Relaxed structures from a DFT study of the aqueous cleavage of the Si-O bond of SiF-O at a corner of the cube Si8O12, whose other corners bear H (a cluster model of SiO2) by F⁻; 3 further explicit waters

They can include metastable forms and fragments. Learned potentials proposed many of the starting structures.

The reactants' complex (2 F, 13 H, 15 O and 8 Si atoms, charge -1, singlet), relaxed in B3LYP-D4 in a continuum of water:
38
pbc="F F F"
F -0.23 0.002 3.459
Si -0.333 0.335 1.906
O -1.101 1.744 1.75
Si -1.698 2.913 0.769
O -0.467 3.525 -0.106
Si 0.738 3.282 -1.179
O 0.108 2.683 -2.558
Si -0.716 1.507 -3.331
O -2.208 1.392 -2.683
Si -3.151 1.132 -1.379
O -2.789 2.235 -0.232
O -2.844 -0.36 -0.792
Si -1.794 -1.451 -0.197
O -0.579 -1.673 -1.255
Si 0.651 -1.07 -2.141
O 0.065 0.091 -3.126
O 1.749 -0.399 -1.136
Si 2.113 0.705 0.003
O 1.787 2.197 -0.559
O 1.168 0.43 1.318
O -1.165 -0.853 1.198
F 1.507 -3.094 2.085
O -0.883 -3.435 2.997
O 3.015 -1.329 3.222
O 2.384 -3.471 -0.315
H -2.322 3.958 1.572
H 1.425 4.542 -1.446
H -0.815 1.822 -4.753
H -4.559 1.243 -1.748
H -2.472 -2.712 0.077
H 1.27 -2.123 -2.938
H 3.516 0.599 0.385
H 0.037 -3.291 2.634
H -1.37 -2.642 2.733
H 2.664 -0.475 2.932
H 2.421 -2 2.78
H 2.037 -3.305 0.608
H 2.842 -2.653 -0.554

The products' complex (2 F, 13 H, 15 O and 8 Si atoms, charge -1, singlet), relaxed in B3LYP-D4 in a continuum of water:
38
pbc="F F F"
F 2.651 0.252 -1.862
Si 0.943 0.191 -2.084
O 0.808 1.846 -1.964
Si 0.731 2.957 -0.794
O 1.85 2.653 0.36
Si 2.406 1.779 1.614
O 1.389 1.962 2.883
Si -0.106 1.623 3.441
O -1.21 2.29 2.445
Si -1.873 2.45 0.962
O -0.745 2.945 -0.094
O -2.468 1.015 0.488
Si -2.781 -0.583 0.563
O -1.9 -1.257 1.761
Si -0.563 -1.396 2.676
O -0.315 0.008 3.473
O 0.728 -1.721 1.737
Si 1.699 -1.09 0.579
O 2.472 0.202 1.219
O 0.743 -0.635 -0.651
O -2.434 -1.266 -0.876
F -0.756 0.045 -2.389
O -0.906 -3.694 -1.171
O 1.17 -0.564 -3.564
O -0.058 -3.044 -3.768
H 0.975 4.284 -1.36
H 3.736 2.252 1.993
H -0.259 2.168 4.788
H -2.948 3.441 1.022
H -4.196 -0.821 0.864
H -0.741 -2.476 3.644
H 2.686 -2.104 0.206
H 2.105 -0.68 -3.79
H -1.469 -2.926 -0.957
H -1.784 -0.799 -1.459
H -0.577 -3.494 -2.076
H 0.386 -2.164 -3.74
H 0.613 -3.649 -4.119

An intermediate (2 F, 13 H, 15 O and 8 Si atoms, charge -1, singlet), relaxed in B3LYP-D4 in a continuum of water:
38
pbc="F F F"
F 1.349 1.891 -3.067
Si 0.882 1.091 -1.715
O 1.956 0.118 -0.906
Si 2.214 -1.098 0.118
O 1.831 -2.534 -0.571
Si 0.632 -3.497 -1.11
O -0.463 -3.705 0.087
Si -1.699 -3.078 0.943
O -1.128 -1.918 1.94
Si -0.149 -0.633 2.168
O 1.278 -0.915 1.447
O -0.843 0.695 1.513
Si -1.622 1.29 0.194
O -2.805 0.239 -0.222
Si -3.123 -1.135 -1.044
O -2.779 -2.41 -0.08
O -2.198 -1.2 -2.379
Si -0.697 -1.409 -3.018
O -0.098 -2.807 -2.389
O 0.268 -0.184 -2.692
O -0.585 1.443 -1.027
F 1.578 2.464 -0.841
O 0.244 4.574 0.403
O 2.726 2.123 1.626
O 0.46 3.127 2.853
H 3.621 -1.14 0.516
H 1.182 -4.798 -1.489
H -2.343 -4.13 1.726
H 0.048 -0.412 3.599
H -2.238 2.566 0.55
H -4.537 -1.176 -1.411
H -0.855 -1.603 -4.463
H 0.234 4.173 1.299
H 0.663 3.882 -0.143
H 2.402 2.202 0.704
H 3.476 2.734 1.68
H -0.187 2.418 2.702
H 1.303 2.754 2.499

A reactant or product on its own (2 F, 8 H, 12 O and 8 Si atoms, singlet), relaxed in B3LYP-D4 in a continuum of water:
30
pbc="F F F"
O 3.065 1.883 1.226
Si 2.821 0.302 0.913
O 2.66 0.038 -0.689
Si 1.895 -0.587 -1.979
O 1.165 -1.984 -1.559
Si 0.059 -2.788 -0.672
O 0.327 -2.492 0.909
Si 0.435 -1.391 2.108
O 1.453 -0.205 1.651
O -1.032 -0.724 2.36
Si -2.265 0.154 1.773
O -2.801 -0.498 0.383
Si -2.497 -1.022 -1.133
O -1.43 -2.251 -1.068
O -1.843 0.209 -1.984
Si -0.629 1.262 -2.231
O 0.761 0.47 -2.494
O -0.445 2.152 -0.861
Si -0.885 2.706 0.568
F 0.43 3.149 1.36
F -1.732 4.041 0.407
O -1.711 1.666 1.45
H 2.326 2.512 1.184
H 3.999 -0.415 1.409
H 2.847 -0.833 -3.059
H 0.155 -4.221 -0.934
H 0.885 -2.045 3.335
H -3.344 0.237 2.751
H -3.736 -1.462 -1.765
H -0.935 2.138 -3.357
